First-principles data

When gaseous B(vinyl)3 (name: trivinylborane) is calculated with r2SCAN-D4//ωB97X-D3(BJ) (remark: not checked against measurements), the vertical ionization energy is 9.29 eV, the adiabatic ionization energy is 8.61 eV, the vertical electron affinity is 0.76 eV, the adiabatic electron affinity is 1.00 eV and the anion vertical detachment energy is 0.99 eV.